First-principles data

LaAu5 (P4/mmm, #123) by PET-OMAD-S (machine-learned potential) → Hill shear modulus 17.34 GPa, isotropic Young's modulus in the Voigt–Reuss–Hill (VRH) scheme 49.57 GPa, stiffness matrix element C11 116.4 GPa, stiffness matrix element C12 114.1 GPa, stiffness matrix element C13 106.5 GPa, stiffness matrix element C33 180.3 GPa
NaNO2 (Amm2, #38) by MACE-MPA-0 (machine-learned potential) (remark: doubtful: it relaxed to a cell whose proportions differ from the given one's by over 8%) → formation energy per atom -1.0 eV atom⁻¹ [experiment: NaNO2 (rhombic, Imm2): formation enthalpy = -359 kJ/mol, or -0.93 eV/atom (298 K)]
InGa4P2As3 (I-4m2, #119) by HSE06 → calculated direct band gap 1.509 eV
Mg4SSeTe2 (P3m1, #156) by PBEsol → mean atomic volume 29 Å3/atom
InAl5P6 (R3), on the lattice of InGa5P6 by GFN1-xTB (tight binding) → lowest zone-centre optic mode frequency (negative when imaginary) 76.08 cm^-1
L1₁-ordered PtCu, +4.5% biaxial strain in the (11-20) plane by MEAM (force field) (remark: without LO-TO splitting) → ω_max(Γ) 128 cm^-1
Ga3Al2N4Sb (R3m, #160) by PBEsol → formation energy per atom -0.7 eV atom⁻¹
Al5P4Sb (R3m) by PET-OMat-S (machine-learned potential) → stiffness matrix element C44 36.96 GPa, ν (Hill average) 0.265, estimated Vickers hardness (empirical correlation) 6.068 GPa, speed of sound (longitudinal, polycrystalline) 6.683 km/s, transverse elastic wave velocity in the polycrystal 3.779 km/s, Debye temperature derived from elastic moduli 443.5 K
CsK2ScP2O8 (P-3m1, #164), -1.2% uniaxial strain along [11-20] by PBEsol → E(ε) − E(0) 0.854 meV atom⁻¹, uniaxial normal stress (compression negative) -1.554 GPa
SrRhP (P6_3/mmc, #194) by r²SCAN → D(E) averaged from about 0.2 eV below to about 0.2 eV above E_F 0.824 states/eV per atom, direction-averaged ω_p 5.657 eV, in-plane Drude plasma frequency 6.853 eV, Drude plasma frequency for light polarized along c 1.436 eV, bulk resistivity × MFP, directional mean 9.096 10⁻¹⁶ Ω m², basal-plane ρλ 6.247 10⁻¹⁶ Ω m²
CdGaSbTe (R3m, #160), +2.25% biaxial strain in the (0001) plane, other dimensions held by PBEsol (remark: without LO-TO splitting) → ω_max(Γ) 189 cm^-1
CdPbGePAs (P1, #1) by PBEsol → D(E) averaged from about 0.4 eV below to about 0.4 eV above E_F 0.173 states/eV per atom, frequency of the highest optical mode at Γ in the computed cell 304.6 cm^-1
Pd5In7 (I4mm, #107) by r²SCAN → formation energy per atom -0.5 eV atom⁻¹
Pt2Ge2TeS (P2_1, #4), at 5 GPa by r²SCAN → a 6.042 Å, cell length b 6.052 Å, lattice parameter c 6.052 Å, ρ 10.44 g/cm3, average distance from each atom to its closest neighbor 2.443 Å, shortest Te–X distance (X in the first shell) 2.568 Å
BaSrPdGa (R3m), at 2 GPa by vdW-DF → D(E) averaged from about 0.2 eV below to about 0.2 eV above E_F 0.953 states/eV per atom, average Fermi velocity 3.223 10⁵ m/s
Co3GeAl2 (P4/mmm, #123) by HSEsol → net magnetic moment μ 0.3 μ_B/atom